Within r2SCAN on HSE06 geometries, substitutional Be on the Ga site next to substitutional Fe on the Ga site in wurtzite GaN [P6<sub>3</sub>mc] (q = -1, S = 5/2, approximately C1 symmetry) is found to have a spin population summed over all Be atoms of 0.01 electrons, a spin population summed over all Fe atoms of 3.99 electrons, a spin population summed over all Ga atoms of 0.12 electrons and a spin population summed over all N atoms of 0.87 electrons.